Li2ZnSnSe4 [I-4] by r2SCAN+rVV10 => G-modulus 16 GPa, modulus of elasticity 43 GPa
BaPdPt2 [P63/mmc] by r²SCAN => G-modulus 46 GPa, modulus of elasticity 122 GPa
Bi2ZnCl4 [R-3c] by r2SCAN+rVV10 => G-modulus 7 GPa, modulus of elasticity 18 GPa
Lu2Se3 [P-1, triclinic] by r²SCAN => G-modulus 32 GPa, modulus of elasticity 80 GPa
Mo6NiZn3N2 [R32, rhombohedral] by r²SCAN => G-modulus 122 GPa, modulus of elasticity 316 GPa
Li2NiO3 [C2/c, monoclinic] by r2SCAN+U => G-modulus 101 GPa, modulus of elasticity 242 GPa
half-Heusler ScNiSb [F-43m, cubic] by r2SCAN+rVV10 => G-modulus 76 GPa, modulus of elasticity 188 GPa
Hf4PdGe4 [Pnma] by r²SCAN => G-modulus 61 GPa, modulus of elasticity 160 GPa
HfMoSi [Pnma, orthorhombic] by r²SCAN => G-modulus 113 GPa, modulus of elasticity 286 GPa
TbPtSn [P-62m, hexagonal] by GGA-PBEsol => G-modulus 59 GPa, modulus of elasticity 154 GPa
Mg2NiIr5B2 [P4/mbm, tetragonal] by r²SCAN => G-modulus 108 GPa, modulus of elasticity 282 GPa
D019 Mg0.25Cd0.75 by r2SCAN+rVV10 => G-modulus 18.6 GPa, modulus of elasticity 50.4 GPa; vs observed: shear modulus 11 GPa (Voigt average from measured stiffnesses)
rhombohedral Al4C3 [R-3m] by r²SCAN => G-modulus 124 GPa, modulus of elasticity 300 GPa
Cs2Ge2SiO7 [Cc, monoclinic] by r2SCAN+rVV10 => G-modulus 25 GPa, modulus of elasticity 66 GPa
Zr3P2SeI [R3m, rhombohedral] by r2SCAN+D4 => G-modulus 29 GPa, modulus of elasticity 71 GPa
ordered Hf1.5Zr1.5W2N3S4Br2F [P3, trigonal] by r²SCAN => G-modulus 19 GPa, modulus of elasticity 49 GPa